Simulation summary

wurtzite CoO(0001) with 5.7 bridging OH per nm² (a model of native cobalt oxide), reaction MoCl5 → MoCl4* + Cl* at a full inhibitor layer of butylphosphonic acid (bound by BuPO3H2 → PC4H10O3* + H*; 2.8 per nm²), 1.40 nm² periodic slab model by optB88-vdW//r²SCAN+rVV10 (remark: not checked against measurements; a product has no bond to the surface, and might desorb; other bonds change too; this method nearly closes the oxide's gap) -> reaction energy before product desorption, relative to the separated reactants -2.15 eV
distorted bare cubic TaN(100) surface, reaction Mo(cht)(CO)3 → Mo(cht)(CO)2* + CO* (Mo(cht)(CO)3 = tricarbonyl(cycloheptatriene)molybdenum), 1.54 nm² periodic slab model by RPBE//r²SCAN+rVV10 (remark: not checked against measurements; a structure isn't fully relaxed; its electronic state is in doubt; the ideal slab's distortion is peculiar to this cell) -> ΔE_rxn (separated reactants → adsorbed products, surface annealed) -0.12 eV
disordered RuO2 layer on Ru(0001), with 3.8 OH per nm² (a model of ruthenium's native oxide), reaction HfCp(OMe)3 → Hf(C5H5)(OMe)2* + OMe* (HfCp(OMe)3 = (cyclopentadienyl)trimethoxohafnium), 1.57 nm² cell by rev-vdW-DF2//r²SCAN+rVV10 (remark: not checked against measurements; its electronic state is in doubt; one patch of a glass that a learned potential made) -> ΔE_rxn (separated reactants → adsorbed products, surface annealed) -0.96 eV
Cl-passivated Si(100)-2×1 with each dimer atom bonded to one Cl, reaction Mo(PhEt)2 → Mo(PhEt)* + PhEt (Mo(PhEt)2 = bis(ethylbenzene)molybdenum), 1.18 nm² periodic slab model by r²SCAN+rVV10 (remark: not checked against measurements; a structure isn't fully relaxed) -> net reaction energy with reactants and products at infinite separation 1.03 eV
amorphous HfO2 with 6.7 OH per nm², carrying the product of O-H* + Ru(dmpd)2 → O-Ru(dmpd)* + Hdmpd, reaction Ru(dmpd)* + H2 → RuH* + Hdmpd, 1.19 nm² cell by rev-vdW-DF2//r²SCAN+rVV10 (remark: not checked against measurements; a structure isn't fully relaxed; one patch of a glass that a learned potential made; the precursor's own reaction is doubtful; the reference surface relaxed to a lower form) -> net reaction energy with reactants and products at infinite separation 3.23 eV, energy cost of desorbing the volatile by-product 3.37 eV
amorphous MoO3 with 4.1 OH/nm² (model of the native oxide on Mo), reaction O-H* + Ru(tmm)(CO)3 → O-Ru(CO)3(tmm·H)* (Ru(tmm)(CO)3 = tricarbonyl(trimethylenemethane)ruthenium) at a full inhibitor layer of pyridine (bound by pyridine → C5H4N* + H*; 2.0 per nm²), less one molecule per cell,, 1.46 nm² periodic slab model by optB88-vdW//r²SCAN+rVV10 (remark: not checked against measurements; one patch of a glass that a learned potential made) -> reaction energy before product desorption, relative to the separated reactants -1.12 eV
Ru (0001), bare, reaction [C4H9S]* + AlEt3 → Et* + [C4H9S]AlEt2 (AlEt3 = triethylaluminium) at a full inhibitor layer of butanethiol (bound by BuSH → C4H9S* + ½ H2; 5.7 per nm²), less one molecule per cell,, 1.57 nm² periodic slab model by optB88-vdW//r²SCAN+rVV10 (remark: not checked against measurements) -> reaction energy before product desorption, relative to the separated reactants 0.47 eV, net reaction energy with reactants and products at infinite separation 1.34 eV
amorphous Al2O3 surface with an OH density of 7.2 nm⁻², reaction [C6H5O3P]H* + MoCl5 → [C6H5O3P]MoCl4* + HCl at a full inhibitor layer of phenylphosphonic acid (bound by PhPO3H2 + OH* → PC6H6O3* + H2O; 3.6 per nm²), 1.11 nm² periodic slab model by rev-vdW-DF2//r²SCAN+rVV10 (remark: not checked against measurements; a chelated product may be lower; one patch of a glass that a learned potential made; the slab has a lower form) -> net reaction energy with reactants and products at infinite separation 0.66 eV
OH-terminated α-cristobalite SiO2(101) (single silanols, 4.9 OH/nm²), reaction O-H* + Ru(PhEt)(Et-chd) → O-Ru(PhEt)(Et-chd·H)* (Ru(PhEt)(Et-chd) = (1-ethyl-1,4-cyclohexadiene)(ethylbenzene)ruthenium), 1.63 nm² periodic slab model by optB88-vdW//r²SCAN+rVV10 (remark: not checked against measurements) -> reaction energy before product desorption, relative to the separated reactants -0.80 eV
GaN(0001) with θ(OH) = 0.75 and θ(H2O) = 0.25 per top-layer Ga atom, reaction O-H* + MoF6 → O-MoF5* + HF, 1.05 nm² periodic slab model by optB88-vdW//r²SCAN+rVV10 (remark: not checked against measurements; the polar slab has an unscreened field; the slab has a lower form) -> reaction energy before product desorption, relative to the separated reactants -1.20 eV, net reaction energy with reactants and products at infinite separation -0.36 eV, overall reaction energy, separated reactants to separated products (annealed surface) -0.81 eV, energy cost of desorbing the volatile by-product 0.84 eV
amorphous TiO2 with 4.1 OH per nm², carrying the product of O-H* + Mo(NMe2)4 → O-Mo(NMe2)3* + HNMe2, reaction Mo(NMe2)3* + H2 → MoH(NMe2)2* + HNMe2, 1.46 nm² cell by optB88-vdW//r²SCAN+rVV10 (remark: not checked against measurements; its electronic state is in doubt; one patch of a glass that a learned potential made; the precursor's own reaction is doubtful) -> net reaction energy with reactants and products at infinite separation 1.73 eV, energy cost of desorbing the volatile by-product 1.70 eV
Si0.5Ge0.5(100) with Si-OH and Ge-H on every dimer, zigzagging between the two sides of the row, reaction O-H* + Hf(NMe2)4 → O-Hf(NMe2)3* + HNMe2 (Hf(NMe2)4 = tetrakis(dimethylamido)hafnium) at a full inhibitor layer of (dimethylamino)trimethylsilane (bound by SiMe3(NMe2) + H* → SiC3H9* + C2H7N; 3.3 per nm²), less one molecule per cell,, 1.22 nm² periodic slab model by HSE06-D3(BJ)//r²SCAN+rVV10 (remark: not checked against measurements; one random arrangement of the alloy) -> reaction energy before product desorption, relative to the separated reactants -1.18 eV, net reaction energy with reactants and products at infinite separation -1.41 eV
W (110), bare, reaction [C2H5O]* + MoF6 → F* + [C2H5O]MoF5 at a full inhibitor layer of ethanol (bound by EtOH → C2H5O* + ½ H2; 6.7 per nm²), 1.48 nm² periodic slab model by optB88-vdW//r²SCAN+rVV10 (remark: not checked against measurements) -> reaction energy before product desorption, relative to the separated reactants -1.24 eV, net reaction energy with reactants and products at infinite separation -0.23 eV
Cu (110), bare, reaction Ru(tmm)(CO)3 → Ru(tmm)(CO)2* + CO* (Ru(tmm)(CO)3 = tricarbonyl(trimethylenemethane)ruthenium) at a full inhibitor layer of (dimethylamino)trimethylsilane (bound by SiMe3(NMe2) → SiC5H14N* + ½ H2; 1.9 per nm²), 1.08 nm² periodic slab model by rev-vdW-DF2//r²SCAN+rVV10 (remark: not checked against measurements) -> reaction energy before product desorption, relative to the separated reactants 0.55 eV
amorphous WO3 with 4.1 OH per nm² (a model of tungsten's native oxide), reaction O-H* + Ru(chd)(CO)3 → O-Ru(CO)3(chd·H)* (Ru(chd)(CO)3 = tricarbonyl(1,3-cyclohexadiene)ruthenium), 1.46 nm² cell by r²SCAN+rVV10 (remark: not checked against measurements; one patch of a glass that a learned potential made) -> reaction energy before product desorption, relative to the separated reactants -0.87 eV
TiN(100) (clean surface), reaction Ru(tmm)(CO)3 → Ru(tmm)(CO)2* + CO* (Ru(tmm)(CO)3 = tricarbonyl(trimethylenemethane)ruthenium) at a full inhibitor layer of phenylphosphonic acid (bound by PhPO3H2 → PC6H6O3* + ½ H2; 4.5 per nm²), less one molecule per cell,, 1.78 nm² periodic slab model by r²SCAN+rVV10 (remark: not checked against measurements) -> reaction energy before product desorption, relative to the separated reactants 0.10 eV
Mo (110), bare, reaction [C6H13S]* + MoO2Cl2 → Cl* + [C6H13S]MoO2Cl* at a full inhibitor layer of hexanethiol (bound by HexSH → C6H13S* + ½ H2; 5.9 per nm²), 1.54 nm² periodic slab model by rev-vdW-DF2//r²SCAN+rVV10 (remark: not checked against measurements; other bonds change too) -> reaction energy before product desorption, relative to the separated reactants -2.40 eV, net reaction energy with reactants and products at infinite separation 0.96 eV
NiAl(110) (clean surface), reaction HfCp(NMe2)3 → C11H22HfN3* + H* (by C-H scission; HfCp(NMe2)3 = (cyclopentadienyl)tris(dimethylamido)hafnium), 0.92 nm² periodic slab model by optB88-vdW//r²SCAN+rVV10 (remark: not checked against measurements) -> ΔE_rxn (separated reactants → adsorbed products, surface annealed) -0.92 eV
H-passivated Ge(100)-2×1 with each dimer atom bonded to one H, reaction Ru(EtCp)2 → Ru(EtCp)* + EtCp* (with further changes of bonds; Ru(EtCp)2 = bis(ethylcyclopentadienyl)ruthenium), 1.28 nm² periodic slab model by optB88-vdW//r²SCAN+rVV10 (remark: not checked against measurements; other bonds change too) -> ΔE_rxn (separated reactants → adsorbed products, surface annealed) 0.01 eV
amorphous Ta2O5 with 4.7 OH per nm², carrying the product of O-H* + Ru(acac)2(CO)2 → O-Ru(acac)(CO)2* + Hacac, reaction Ru(acac)(CO)2* + H2 → RuH(CO)2* + Hacac, 1.27 nm² periodic slab model by HSE06-D3(BJ)//r²SCAN+rVV10 (remark: not checked against measurements; one patch of a glass that a learned potential made; the precursor's own reaction is doubtful; the reference surface relaxed to a lower form; the slab has a lower form) -> reaction energy before product desorption, relative to the separated reactants 0.08 eV, net reaction energy with reactants and products at infinite separation 0.83 eV, energy cost of desorbing the volatile by-product 0.75 eV
bare Pt(111), reaction Ru(acac)3 → C15H20O6Ru* + H* (by C-H scission; Ru(acac)3 = tris(acetylacetonato)ruthenium), 1.67 nm² cell by rev-vdW-DF2//r²SCAN+rVV10 (remark: not checked against measurements; its electronic state is in doubt) -> reaction energy before product desorption, relative to the separated reactants -2.40 eV
NH2/NH-terminated amorphous Si3N4 (4.3 NH2/nm², 4.3 NH/nm²), reaction N-H* + HfCp(NMe2)3 → N-Hf(NMe2)3* + CpH (HfCp(NMe2)3 = (cyclopentadienyl)tris(dimethylamido)hafnium), 1.16 nm² periodic slab model by HSE06-D3(BJ)//r²SCAN+rVV10 (remark: not checked against measurements; its edge-sharing tetrahedra may be unusually reactive; one patch of a glass that a learned potential made; the slab has a lower form) -> reaction energy before product desorption, relative to the separated reactants -0.83 eV, net reaction energy with reactants and products at infinite separation -0.39 eV, energy cost of desorbing the volatile by-product 0.44 eV
hydroxylated m-ZrO2(-111) surface (4.5 bridging OH/nm²), reaction MoO2(acac)2 → MoO2(acac)* + acac* (MoO2(acac)2 = bis(acetylacetonato)dioxomolybdenum), 1.33 nm² periodic slab model by r²SCAN+rVV10 (remark: not checked against measurements; other bonds change too) -> ΔE_rxn (separated reactants → adsorbed products, surface annealed) -3.15 eV